DFT results

Q: What does HSEsol give for In2TeSe in R3m, no. 160?
A: The volume is 32.3 Å³/atom.

Q: What does r2SCAN give for Al8SbAs7 in F-43m, no. 216 (temperature: 600, carriers: electrons, doping: 19)?
A: The longitudinal modulus, as AMSET was given it is 129 GPa.

Task: estimate the r²SCAN+rVV10 result for the (100) face of MgHgSn2As4 in I-4, no. 82 (remark: perhaps lowered by a distortion).
Answer: surface energy 0.68 J/m2

Task: estimate the r²SCAN, harmonic result for NaPbF3 in R3c.
Answer: top of the phonon spectrum by r2SCAN 382 cm⁻¹, lowest phonon among the waves that double the cell (negative if imaginary) by r2SCAN 26 cm⁻¹, ratio of the lowest phonon gap's upper edge to its lower (1 if there is no gap) by r2SCAN 1.28 and harmonic heat capacity per volume at 298 K by r2SCAN 2.408 MJ/(m³·K)